Calculated properties

a mean-field microkinetic model on optB88-vdW//rev-vdW-DF2 (worse than guessing on published processes) run on Rh growth on Rh(100) by thermal ALD with alternating Rh(cod)(acac) and CH₃OH exposures, doses: 10 Pa for 2 s then 100 Pa for 10 s, with 5 s purges, acac: acetylacetonate, cod: 1,5-cyclooctadiene (remark: this model missed its lab check; the model has no sink for the precursor's carbon, so any that stays limits growth; no growth of Rh, with solid C favoured; that may be false, as this functional puts deposition too far uphill) finished: net Rh growth per cycle (100 °C) = 0.00 atoms/nm², net Rh growth per cycle (200 °C) = 0.00 atoms/nm², net Rh growth per cycle (300 °C) = 0.00 atoms/nm², net Rh growth per cycle (400 °C) = 0.00 atoms/nm²